Calculated properties

When P on Si's site next to a vacancy of Si in ZrSiO4 (I41/amd) is calculated with PBE0 (remark: the host may rearrange around P_Si–v_Si(+2); P_Si–v_Si(+1) can rearrange into a lower defect; the host may rearrange around P_Si–v_Si(+1); P_Si–v_Si can rearrange into a lower defect; a lower state of P_Si–v_Si(+2) may be missing), the (+2/+1) charge transition level above the VBM is 1.74 eV. We ran DD-RSH-CAM on Be on the Ge site (Be_Ge) in chalcopyrite BeGeN2 and found that its (+4/+3) charge transition level above the VBM is 0.10 eV, its (+4/+3) charge transition level below the CBM is 5.03 eV, its (+3/+2) charge transition level above the VBM is 0.41 eV, its (+3/+2) charge transition level below the CBM is 4.72 eV, its (+2/-1) charge transition level above the VBM is 1.03 eV and its (+2/-1) charge transition level below the CBM is 4.10 eV. When Ge on the Mg site (Ge_Mg) in γ-magnesium orthogermanate is calculated with r2SCAN with HSE06 band edges (remark: further charges may be stable), the (+2/0) charge transition level above the VBM is 3.99 eV and the (+2/0) charge transition level below the CBM is 1.23 eV. When Ge on Ga's site next to S on O's site in beta-Ga2O3 (C2/m) is calculated with PBE0, the (+3/+1) charge transition level above the VBM is 1.52 eV. We ran HSE06 hybrid DFT on a substitutional Ti impurity at the Hf site neighboring interstitial N (Ti_Hf–N_i) in baddeleyite-type hafnium oxide (remark: Ti_Hf–N_i(+5) may not be converged; Ti_Hf–N_i can rearrange into a lower defect) and found that its (+5/+3) charge transition level above the VBM is 0.32 eV and its (+5/+3) charge transition level below the CBM is 5.37 eV. When a substitutional S impurity at the P site (S_P) in BaGe2P2 (P42mc, no. 105) is calculated with DD-RSH-CAM, the (+1/0) charge transition level above the VBM is 1.21 eV and the donor ionization energy (+1/0) is 0.01 eV. When C on N's site next to a vacancy of N in Si2N2O (Cmc21) is calculated with PBE0 (remark: C_N–v_N(0) can rearrange into a lower defect; C_N–v_N can rearrange into a lower defect), the acceptor ionization energy (0/-1) is 4.29 eV. When a Ca vacancy (V_Ca) in calcium oxide is calculated with r2SCAN with HSE06 band edges, the (-1/-2) charge transition level above the VBM is 1.44 eV and the (-1/-2) charge transition level below the CBM is 3.88 eV.